Simulation summary

We ran DFT (r2SCAN) on a neutral C self-interstitial (C_i) in ZrTa2C3 (Pmmn) (calculated in a cell of 24 atoms) and found that its electronic DOS in a window of about ±0.4 eV centered on the Fermi energy is 0.240 states/eV per atom.
When platinum ditelluride (P-3m1) is calculated with r2SCAN+rVV10 (remark: doubtful), the electronic DOS in a window of about ±0.4 eV centered on the Fermi energy is 0.348 states/eV per atom.
When Al-site Si (SiAl) (next to 6 Al, 2 Cu and 3 Ni) in NiCuAl3 (P3m1) (substitution level 1/18) is calculated with DFT (PBE) (remark: doubtful), the electronic DOS in a window of about ±0.4 eV centered on the Fermi energy is 0.218 states/eV per atom.
When C-site P (PC) in rock-salt zirconium(IV) carbide (substitution level 1/16) is calculated with DFT (PBE), the electronic DOS in a window of about ±0.4 eV centered on the Fermi energy is 0.175 states/eV per atom.
When TaVO4 (Cmmm) is calculated with DFT (PBE), the electronic DOS in a window of about ±0.4 eV centered on the Fermi energy is 0.444 states/eV per atom, the spin polarization near the Fermi level is 96.65 % and the maximum local spin moment is 2.051 μ_B.
When Ti2ZrNbSi8 (Cm) is calculated with r2SCAN+rVV10, the electronic DOS in a window of about ±0.4 eV centered on the Fermi energy is 0.321 states/eV per atom.
We ran DFT (PBEsol) on N-site P (PN) in hexagonal tungsten mononitride (P-6m2) (substitution level 1/18) and found that its electronic DOS in a window of about ±0.4 eV centered on the Fermi energy is 0.489 states/eV per atom.
We ran DFT (PBE) on PdNi (R-3m) and found that its electronic DOS in a window of about ±0.4 eV centered on the Fermi energy is 1.397 states/eV per atom, its spin polarization near the Fermi level is -60.68 % and its maximum local spin moment is 0.825 μ_B.
We ran DFT-LDA on MoNbTe4 (P-6m2) and found that its electronic DOS in a window of about ±0.4 eV centered on the Fermi energy is 0.474 states/eV per atom.
We ran DFT (PBE) on a neutral vacancy on the Bi sublattice (VBi) in InGaAsBi (Pmm2) (+2.4% biaxial strain in the (100) plane ({100} in the parent tetragonal cell), 32-atom supercell) and found that its electronic DOS in a window of about ±0.4 eV centered on the Fermi energy is 0.210 states/eV per atom.
We ran DFT (r2SCAN) on a neutral interstitial H atom (H_i) in hafnium(IV) telluride (P-3m1) (calculated in a cell of 27 atoms) and found that its electronic DOS in a window of about ±0.4 eV centered on the Fermi energy is 0.213 states/eV per atom.
When a neutral Si-on-Ni antisite defect (SiNi) (site 3 of 3) in CoNi3Si4 (Pm) (calculated in a cell of 32 atoms) is calculated with DFT (PBE), the electronic DOS in a window of about ±0.4 eV centered on the Fermi energy is 0.322 states/eV per atom.